Calculated properties

r2SCAN meta-GGA predicts that a Ga atom (neighbours O at 1.85, 1.85 and 1.87 Å; H at 1.61 Å; nearest metal Zn at 2.93 Å; 1.61 Å from the defect) at an O vacancy holding one H (charge -1; as H on metal; the missing O was bonded to 1 Ga and 2 Zn; nearest metals Ga at 1.7 Å, Zn at 1.9 Å, Zn at 2.1 Å, Ga at 3.2 Å and Ga at 3.6 Å) in amorphous InGaZnO<sub>4</sub> (remark: not checked against measurements; a learned potential made the glass; it may ionize in a larger cell; metals trap two of the electrons, and in HSE06 such forms are almost never as stable as charge +1; without the cell's charged background, about 0.2 eV higher per unit of positive charge; with the core hole its sign may differ) has an initial-state Ga 1s binding-energy shift (relative to its element's mean in the defect-free film) of 0.20 eV and an initial-state Ga 1s binding-energy shift (relative to the same atom without the defect) of 0.53 eV.